Calculated properties

| compound | symmetry | case | functional | remark | formation energy at the VBM for charge state -1 [eV] | formation energy at the VBM for charge state -2 [eV] |
|---|---|---|---|---|---|---|
| CuBeGaSe3 | Cm | Be vacancy, in the growth that favours it most | r²SCAN with HSE06 band edges | further charges may be stable | 1.09 | 1.41 |